{"compound": "YNiP2", "space_group": "I-4m2", "method": "DFT (r2SCAN)", "frequency of the lowest Γ-point optical mode (negative values denote imaginary frequencies) [1/cm]": 172.3}
{"compound": "double perovskite NaLa2TaO6", "system": "[010]–[100] shear strain: +1.5%", "method": "CHGNet 0.3.0 (machine-learned potential)", "frequency of the lowest Γ-point optical mode (negative values denote imaginary frequencies) [1/cm]": 48.13}
{"compound": "HfAg2", "space_group": "P4/nmm", "system": "at 5 GPa", "method": "DFT (r2SCAN)", "frequency of the lowest Γ-point optical mode (negative values denote imaginary frequencies) [1/cm]": 69.33}
{"compound": "monoclinic ordered Na0.5Li1.5BeS2", "space_group": "Cm", "method": "DFT-PBEsol", "frequency of the lowest Γ-point optical mode (negative values denote imaginary frequencies) [1/cm]": 98.99}